Computed values

Pb3ZnSTe3 (Amm2); PET-OMAD-S (machine-learned potential); Hill-averaged shear modulus GH 16.62 GPa; Hill-averaged Young's modulus 42.85 GPa; VRH Poisson's ratio 0.289; speed of sound (longitudinal, polycrystalline) 2.755 km s⁻¹; transverse wave speed cT in a polycrystalline solid 1.500 km s⁻¹; Debye temperature ΘD from the average sound velocity 158.6 K
Co3Ga2B2 (Cmmm); PET-OMat-S (machine-learned potential); Hill-averaged shear modulus GH 60.00 GPa; Hill-averaged Young's modulus 161.6 GPa; VRH Poisson's ratio 0.346; speed of sound (longitudinal, polycrystalline) 5.660 km s⁻¹; transverse wave speed cT in a polycrystalline solid 2.744 km s⁻¹; Debye temperature ΘD from the average sound velocity 425.3 K
AlInGa4P2As4 (C222); BEEF-vdW; Hill-averaged shear modulus GH 39.50 GPa; Hill-averaged Young's modulus 97.69 GPa; highest Γ-point phonon frequency of the simulation cell 361.2 1/cm; VRH Poisson's ratio 0.237; Vickers hardness (empirical model) 5.965 GPa; speed of sound (longitudinal, polycrystalline) 5.022 km s⁻¹
Cd2Sc2O5 (R3m); MACE-MPA-0 (machine-learned potential); Hill-averaged shear modulus GH 29.32 GPa; Hill-averaged Young's modulus 81.53 GPa; C11 177.9 GPa; C12 117.5 GPa; C13 80.21 GPa; C33 205.6 GPa
ordered Cd0.4Zn0.6Te (I-4m2); MACE-MPA-0 (machine-learned potential); Hill-averaged shear modulus GH 15.85 GPa; Hill-averaged Young's modulus 42.08 GPa; C11 67.04 GPa; C12 18.45 GPa; C13 34.72 GPa; C33 55.62 GPa
Sc4ZrC4 (I4/m); SevenNet-0 (machine-learned potential); Hill-averaged shear modulus GH 68.09 GPa; Hill-averaged Young's modulus 175.3 GPa; C11 242.9 GPa; C12 66.71 GPa; C13 88.95 GPa; C33 266.5 GPa
Mg2RuGa3 (R-3m); SevenNet-l3i5 (machine-learned potential); Hill-averaged shear modulus GH 29.26 GPa; Hill-averaged Young's modulus 79.94 GPa; C11 121.0 GPa; C12 74.12 GPa; C13 85.46 GPa; C33 188.6 GPa
Sc3CdGa2 (P4/mmm); PET-OMAD-S (machine-learned potential); Hill-averaged shear modulus GH 34.08 GPa; Hill-averaged Young's modulus 89.11 GPa; C11 96.47 GPa; C12 63.40 GPa; C13 71.32 GPa; C33 89.32 GPa
AgCuAl2Se4 (I-42m); PET-OMat-S+D3(BJ) (machine-learned potential); Hill-averaged shear modulus GH 20.49 GPa; Hill-averaged Young's modulus 55.77 GPa; C11 82.74 GPa; C12 60.31 GPa; C13 56.91 GPa; C33 88.32 GPa
Cd2GeSe4 (I-42m); MACE-MPA-0 (machine-learned potential); Hill-averaged shear modulus GH 11.63 GPa; Hill-averaged Young's modulus 30.22 GPa; C11 34.62 GPa; C12 15.74 GPa; C13 22.61 GPa; C33 37.05 GPa
LaInTe (P4/nmm); PET-OMat-S (machine-learned potential); Hill-averaged shear modulus GH 19.24 GPa; Hill-averaged Young's modulus 49.99 GPa; C11 76.61 GPa; C12 63.66 GPa; C13 18.85 GPa; C33 49.39 GPa
KNaMg2Sn4O10F2 (C2/m); SevenNet-l3i5 (machine-learned potential); Hill-averaged shear modulus GH 17.92 GPa; Hill-averaged Young's modulus 45.88 GPa; VRH Poisson's ratio 0.280; speed of sound (longitudinal, polycrystalline) 3.862 km s⁻¹; transverse wave speed cT in a polycrystalline solid 2.133 km s⁻¹; Debye temperature ΘD from the average sound velocity 277.9 K
BeCdSi2Bi4 (I-4); PET-OMat-S (machine-learned potential); Hill-averaged shear modulus GH 19.46 GPa; Hill-averaged Young's modulus 50.40 GPa; C11 58.06 GPa; C12 33.16 GPa; C13 31.93 GPa; C33 58.96 GPa
Pt2CuAl (Pmmm); PET-OMAD-S (machine-learned potential); Hill-averaged shear modulus GH 77.68 GPa; Hill-averaged Young's modulus 206.6 GPa; VRH Poisson's ratio 0.330; speed of sound (longitudinal, polycrystalline) 4.565 km s⁻¹; transverse wave speed cT in a polycrystalline solid 2.302 km s⁻¹; Debye temperature ΘD from the average sound velocity 321.8 K
Hf3SnS8 (P2); MACE-MPA-0 (machine-learned potential); Hill-averaged shear modulus GH 31.98 GPa; Hill-averaged Young's modulus 83.15 GPa; VRH Poisson's ratio 0.300; speed of sound (longitudinal, polycrystalline) 4.420 km s⁻¹; transverse wave speed cT in a polycrystalline solid 2.362 km s⁻¹; Debye temperature ΘD from the average sound velocity 280.4 K
Ga2Al2PSb2As (C2); PET-OMat-S (machine-learned potential); Hill-averaged shear modulus GH 34.92 GPa; Hill-averaged Young's modulus 86.98 GPa; highest Γ-point phonon frequency of the simulation cell 387.4 1/cm; energy relative to the composition-weighted average of Ga2Al2PAs3 and Ga2Al2PSb3 in their Fmm2 forms 4.678 meV per atom; VRH Poisson's ratio 0.246; Vickers hardness (empirical model) 5.272 GPa
MoTi3N4 (Pmmm); MACE-MPA-0 (machine-learned potential); Hill-averaged shear modulus GH 122.1 GPa; Hill-averaged Young's modulus 320.8 GPa; VRH Poisson's ratio 0.314; speed of sound (longitudinal, polycrystalline) 8.411 km s⁻¹; transverse wave speed cT in a polycrystalline solid 4.381 km s⁻¹; Debye temperature ΘD from the average sound velocity 685.6 K
TiFe3Al2 (P4/mmm); PET-OMat-S (machine-learned potential); Hill-averaged shear modulus GH 85.73 GPa; Hill-averaged Young's modulus 218.3 GPa; C11 244.5 GPa; C12 108.7 GPa; C13 120.2 GPa; C33 258.6 GPa
CuAgAl2Se2Te2 (P1); PET-OMAD-S (machine-learned potential); Hill-averaged shear modulus GH 20.58 GPa; Hill-averaged Young's modulus 55.10 GPa; highest Γ-point phonon frequency of the simulation cell 342.4 1/cm; energy relative to the composition-weighted average of CuAlSeTe and AgAlSeTe in their Cc forms 6.395 meV per atom; VRH Poisson's ratio 0.339; speed of sound (longitudinal, polycrystalline) 4.019 km s⁻¹
Sn3S5Se (Cm); rVV10; Hill-averaged shear modulus GH 19.87 GPa; Hill-averaged Young's modulus 50.32 GPa; VRH Poisson's ratio 0.266
In2AlNAs2 (P3m1); PET-MAD-S 1.6 (machine-learned potential); Hill-averaged shear modulus GH 34.51 GPa; Hill-averaged Young's modulus 89.94 GPa; C11 127.1 GPa; C12 50.13 GPa; C13 44.79 GPa; C33 152.2 GPa
CdHgSTe (R3m); MACE-MPA-0 (machine-learned potential); Hill-averaged shear modulus GH 14.25 GPa; Hill-averaged Young's modulus 38.05 GPa; C11 61.75 GPa; C12 29.32 GPa; C13 23.85 GPa; C33 69.51 GPa
BaCaZn (P4/mmm); PET-MAD-S 1.6 (machine-learned potential); Hill-averaged shear modulus GH 13.61 GPa; Hill-averaged Young's modulus 32.99 GPa; C11 37.98 GPa; C12 7.37 GPa; C13 12.25 GPa; C33 31.91 GPa
ZrPbTeSe6 (Cm); r²SCAN; Hill-averaged shear modulus GH 11.53 GPa; Hill-averaged Young's modulus 29.14 GPa; highest Γ-point phonon frequency of the simulation cell 228.3 1/cm; VRH Poisson's ratio 0.264; speed of sound (longitudinal, polycrystalline) 2.489 km s⁻¹; transverse wave speed cT in a polycrystalline solid 1.409 km s⁻¹